First-principles data

Calculations on a Ga dangling bond back-bonded to three N atoms near the interface of Si3N4 on the polar faces of GaN (0.6 Å into the GaN from interface 1, the Ga face, (0001), of GaN against Si3N4, total charge 0, reaction: Ga• + H2O → Ga-OH + H) with r2SCAN+rVV10 (remark: one path at one site in one model; the bonds that change differ from those named; the released atom ends up bonded, not free; not checked against measurements) yield a ΔE_TS vs. DB⁰ + H2O(g) of 0.38 eV.

Calculations on Si_2O≡Si dangling bond near the Si(001)/HfSiO4 interface (0.6 Å into the Si from interface 2, the lower (001) face of Si against HfSiO4, total charge 0, reaction: Si• + H2O → Si-OH + H) with LC-ωPBE (remark: one path at one site in one model; the bonds that change differ from those named; the released atom ends up bonded, not free; not checked against measurements) yield a ΔE_TS vs. DB⁰ + H2O(g) of 0.67 eV.

With RPBE, we obtain for a Si dangling bond (backed by three O) near the interface of SiO2 on Si0.5Ge0.5(001) strained to Si (3.6 Å into the amorphous SiO2 from interface 2, total charge 0, reaction: Si• + H2O → Si-OH + H) (remark: one path at one site in one model; an end point may not be fully relaxed; not checked against measurements) a ΔE_TS vs. DB⁰ + H2O(g) of 0.63 eV and a final-state energy on the reaction path, measured from the unreacted neutral dangling bond and isolated H2O of 0.00 eV.